crystal; space group; method; result
NbV5Sn2; P-4m2; r²SCAN; calculated electronic band gap 0.00 eV
VTaAm2O6; P21/c; r²SCAN+U; "per-atom electron population of the occupied V(3d) states 3.4; V 3d-band center vs. E_F (occupied states) -1.40 eV; per-atom electron population of the occupied O(2p) states 4.9; O 2p-band center vs. E_F (occupied states) -5.28 eV"
Pd6Al; R-3m; r²SCAN; "CIE L* 83; CIELAB a* 0.00; b* coordinate in CIELAB colour space 5; chroma (C*_ab) 5"
ScCe2LiS5; Cmc21; r²SCAN shifted to the HSE06 gap; "long-wavelength limit of the optical refractive index n_∞ 2.57; high-frequency dielectric constant 6.61; refractive index at 589 nm 2.65; optical birefringence (λ → ∞) 0.088; Δn at 589 nm 0.195; absorption threshold for vertical transitions at α = 1 μm⁻¹ 1.61 eV"
SrRb2P2O7; C2/c; r²SCAN; "band gap pressure coefficient 90.3 meV/GPa; calculated volume deformation potential of the band gap a_V -4.15 eV; calculated direct-gap volume deformation potential a_V -4.15 eV; bulk modulus B 46.0 GPa"
Sc2Zr2BiSb; I4mm; r²SCAN; volume 23.7 Å³/atom
AgBiSeS; P63mc; r²SCAN+rVV10; "average atomic basin volume of silver from Bader analysis 23.4 Å3; average atomic basin volume of bismuth from Bader analysis 22.8 Å3; average atomic basin volume of selenium from Bader analysis 27.6 Å3; average atomic basin volume of sulfur from Bader analysis 29.3 Å3"
Al2NiSe4; R-3m; r²SCAN+rVV10 shifted to the HSE06 gap; "n_⊥c (λ = 589 nm) 3.10; real part of the refractive index for E ∥ c at 589 nm 2.81"